{"compound": "a-InZnO (In:Zn = 1:3)", "system": "O atom (bonded to 2 In and 2 Zn; 3.77 Å from the defect) at an O vacancy (charge +2; the missing O was bonded to 1 In and 3 Zn; nearest metals Zn at 1.9 Å, In at 2.6 Å, Zn at 2.7 Å, Zn at 2.7 Å and Zn at 3.1 Å)", "method": "r²SCAN", "remark": "not checked against measurements; a learned potential made the glass; without the cell's charged background, about 0.2 eV higher per unit of positive charge; with the core hole its sign may differ", "initial-state O 1s binding-energy shift (relative to its element's mean in the defect-free film) [eV]": 0.38, "initial-state O 1s binding-energy shift (relative to the same atom without the defect) [eV]": -0.07}
{"compound": "sulfur segregated at the Mo(110)∥Si-terminated 3C-SiC(111) coincidence interface", "system": "most stable interstitial site, 0.84 nm² per solute atom, 6:5 coincidence of surface unit cells, 19.5° in-plane rotation, strain in SiC of 2.3% and 0.2%", "method": "r²SCAN", "remark": "not checked against measurements; an idealized interface, with no sites tried inside the SiC", "segregation energy from a substitutional site in bulk Mo (negative if bound) [eV]": -1.78}
{"compound": "4H-SiC", "space_group": "P63mc", "system": "N on C's site next to interstitial O, 4H polytype, charge 0, spin 1/2, on the quasi-cubic site of C, about Cs symmetry, nucleus: Si with 1 N at 1.81 Å and 3 C at 1.87 Å, 2.73 Å from the atom with the most spin", "method": "r²SCAN on HSE06 geometries", "remark": "this charge is never the stable one", "net spin on the atom (in its Voronoi cell) [electrons]": 0.059}
{"compound": "the gas-phase reaction LaCp2(hmds) → LaCp2 + hmds", "system": "hmds: bis(trimethylsilyl)amido", "method": "a collision-limit estimate on ωB97M(2)//PBE0-D3(BJ)", "remark": "not checked against measurements", "log10 of an upper bound on the high-pressure rate constant in s⁻¹ (200 °C)": -31.3, "log10 of an upper bound on the high-pressure rate constant in s⁻¹ (300 °C)": -22.2, "log10 of an upper bound on the high-pressure rate constant in s⁻¹ (400 °C)": -15.7}
{"compound": "gas-phase reaction Ru(PhEt)(chd) → Ru(chd) + PhEt", "system": "PhEt: ethylbenzene, chd: 1,3-cyclohexadiene", "method": "optB88-vdW//PBE0-D3(BJ)", "remark": "not checked against measurements", "reaction enthalpy at 298 K [kJ/mol]": 295.7}
{"compound": "alpha-aluminum oxide", "space_group": "R-3c", "system": "substitutional arsenic on the aluminum site, direction-averaged, q = +2, n_def = 1e20 cm⁻³, carrier-phonon scattering not included", "method": "HSE06 (partly with r²SCAN force constants) + T-matrix and Boltzmann transport", "remark": "the same calculation in r2SCAN missed its lab check on dopants that give free carriers; the defect's scattering is probably a little low", "lattice thermal conductivity at 300 K (free paths limited by boundaries to 20 nm) [W/(m K)]": 11.1, "lattice thermal conductivity at 300 K (free paths limited by boundaries to 100 nm) [W/(m K)]": 17.7, "lattice thermal conductivity at 300 K (free paths limited by boundaries to 1000 nm) [W/(m K)]": 26.1}
{"compound": "HfO2 over a SiO2 interfacial layer on Si(110)", "system": "Si dangling bond (backed by three Si, a centre of the Pb family) near the interface, interface 4 (lower Si(110) face in contact with SiO2), 0.9 Å into the Si", "method": "r²SCAN", "remark": "one site in one model; shallow levels aren't counted", "stable charge across the gap of Si [e]": 0.00}
{"compound": "W in place of one Pt atom 2.3 Å below the Pt(111) surface", "method": "RPBE on rescaled rev-vdW-DF2 geometries", "remark": "the same calculation in rev-vdW-DF2 missed its lab check on pure metals", "substitution energy (W taken from solid W, Pt returned to solid Pt) [eV]": -2.01}
{"compound": "gas-phase reaction Si(CH3)3(NHSi(CH3)3) + Si(NH2)(OSiH3)3 → Si(CH3)3(NHSi(OSiH3)3) + Si(CH3)3(NH2)", "system": "second reactant: a molecular model of an amino group on oxide; surface modeled: silicon oxynitride", "method": "ωB97X-D3(BJ)", "reaction entropy at 298 K and 1 bar [J/(mol K)]": -8.9, "zero-point contribution to the reaction enthalpy [kJ/mol]": 0.0}
{"compound": "a 2-atom Ta cluster on bare TaC(100)", "system": "lowest flat-lying form", "method": "r²SCAN+rVV10", "shortest Ta-Ta distance within the cluster [Å]": 2.47, "shortest distance to a surface C atom [Å]": 2.01, "net Bader charge on the cluster [e]": 0.65, "net Hirshfeld spin moment on the cluster [μB]": 0.6, "adhesion energy against the free cluster frozen in this shape (positive if bound) [eV]": 8.80}
{"compound": "an O vacancy with 2 N in place of 2 O beside it near the interface of amorphous Al2O3 on amorphous InGaZnO4", "system": "5.1 Å into the amorphous Al2O3 from interface 1", "method": "HSE", "remark": "one site in one model; shallow levels aren't counted; the defect moves or rebonds away from this site; includes a wider rearrangement of the stack", "stable charge with the Fermi level at the VBM of amorphous InGaZnO4 [e]": 4, "stable charge with the Fermi level at the CBM of amorphous InGaZnO4 [e]": 0.00}
{"compound": "W2C", "space_group": "P-31m", "system": "Cu on W's site", "method": "r²SCAN", "Bader charge of Cu [e]": 0.29, "magnetic moment of Cu [μB]": 0.0, "relaxation volume [Å³]": -1.4, "shortest Cu-C distance [Å]": 2.10, "shortest Cu-W distance [Å]": 2.70}
{"compound": "gaseous SiFBr2I", "system": "name: dibromofluoroiodosilane", "method": "ωB97X-D3(BJ)", "Hirshfeld charge on the Si atom [e]": 0.32, "Hirshfeld charge on the F atom [e]": -0.18, "Hirshfeld charge on each Br atom [e]": -0.06, "Hirshfeld charge on the I atom [e]": -0.02}
{"compound": "the aqueous cleavage of the Si-N bond of Si(NHSiH3)2(OH)-NHSiH3 (a cluster model of silicon nitride) by F⁻ with NH4⁺", "system": "3 further explicit waters, etchant at 1 mol/L, its parts already together, associative path", "method": "ωB97M-V/C-PCM//B3LYP-D4", "remark": "this method missed its lab check; a lower path may exist; ωB97M-V's Si-N barriers are far below those from measured etch rates", "Gibbs energy barrier at 25 °C (largest rise from the reactants or any minimum reached first) [kJ/mol]": 90.0, "log10 of the Eyring rate per bond in s⁻¹ (25 °C, 1 mol/L of preassociated etchant)": -3.0}
{"compound": "gas-phase reaction AlH3(NHMe2) → AlH3 + HNMe2", "method": "ωB97M(2)//PBE0-D3(BJ)", "remark": "this method missed its lab check", "bond dissociation enthalpy at 298 K [kJ/mol]": 135.1}
{"compound": "ZnInGaO4", "space_group": "R3m", "system": "Mn on Zn's site", "method": "DD-RSH-CAM", "distance from the Mn atom to its nearest neighbour, O (charge 0) [Å]": 2.06, "displacement of the Mn atom from the lattice site (charge 0) [Å]": 0.03}
{"compound": "slab model of the monoclinic Hf0.5Zr0.5O2 (-111) surface (P21/c, free-standing, 4 cation layers)", "system": "alternating Hf and Zr planes, bare surfaces", "method": "LDA on r²SCAN+rVV10 geometries", "remark": "not checked against measurements", "surface energy (mean of both faces) [J/m2]": 1.34, "energy relative to the bulk monoclinic (P21/c) phase [meV per cation]": 460.3, "magnitude of the difference between its faces' vacuum levels [eV]": 0.01}
{"compound": "an adlayer of CHC on Ni(111)", "system": "0.85 nm² cell", "method": "r²SCAN+rVV10//rev-vdW-DF2", "remark": "not checked against measurements; the surface itself rearranges", "mean formation energy per adsorbate (8.3 per nm², against CH4(g) and H2(g)) [eV]": 3.45, "mean formation energy per adsorbate (9.4 per nm², against CH4(g) and H2(g)) [eV]": 3.77}
{"compound": "a-GaZnO (Ga:Zn = 1:2)", "system": "Zn atom (bonded to 4 O at 1.87 to 2.00 Å), defect-free quenched configuration #2", "method": "r²SCAN", "remark": "such values missed their lab check; a learned potential made the glass", "quadrupole coupling C_Q of ⁶⁷Zn [MHz]": -16.9, "field-gradient asymmetry η": 0.25}
{"compound": "C2H6 adsorbed on bare TiN(100)", "system": "coverage 0.86 per nm², intact", "method": "r²SCAN+rVV10", "net Bader charge on the adsorbate [e]": -0.03, "work function change on adsorption [eV]": -0.17}
{"compound": "clean W(110)", "system": "(ethylcyclopentadienyl)(pyrrolyl)ruthenium adsorbed, 1.13 nm² supercell", "method": "r²SCAN+rVV10", "remark": "crowded by its periodic images; the adsorbed molecule has a nearly broken bond", "molecular adsorption energy (negative if bound) [eV]": -5.54}
{"compound": "nickel monoaluminide (NiAl)", "space_group": "Pm-3m", "system": "suspended (100)-oriented film, 0.72 nm in thickness,, 5-atomic-layer slab, Al termination on both surfaces, ordered Cl overlayer adsorbed on the upper one at a coverage of 6.1 atoms/nm²", "method": "r²SCAN", "remark": "this method missed its lab check on elements' work functions", "work function (mean of the top and bottom faces) [eV]": 4.70}
{"compound": "a-GaZnO (Ga:Zn = 2:1)", "system": "O atom (bonded to 3 Ga; to 3 Ga and 1 Zn without the defect; 3.35 Å from the defect) at an O vacancy (charge +2; the missing O was bonded to 2 Ga and 1 Zn; nearest metals Zn at 2.6 Å, Ga at 2.9 Å, Ga at 3.0 Å, Ga at 3.1 Å and Ga at 3.2 Å)", "method": "HSE06 on r²SCAN geometries", "remark": "such values missed their lab check; a learned potential made the glass", "quadrupole coupling C_Q of ¹⁷O [MHz]": 4.47}
{"compound": "β-Ga2O3", "space_group": "C2/m", "system": "vacancy of Ga next to interstitial H, in its lowest form at each charge", "method": "HSE", "remark": "not checked against measurements", "relaxation volume (charge -2, Fermi level at the valence band top) [Å³]": 0.2, "relaxation volume (charge -2, Fermi level at the conduction band bottom) [Å³]": -14.6, "slope of the formation energy with tensile biaxial strain in the (001) plane (charge -2, Fermi level at the valence band top) [meV/%]": 157, "slope of the formation energy with tensile strain under uniaxial stress along [100] (charge -2, Fermi level at the valence band top) [meV/%]": -53}